Simulation summary

Calculations on the gas-phase dissociation MoCl5(NMe3) → MoCl5 + NMe3 with B2GP-PLYP-D3(BJ)//ωB97X-D3(BJ) (remark: not checked against measurements) yield a ΔE_diss(0 K) of 1.02 eV.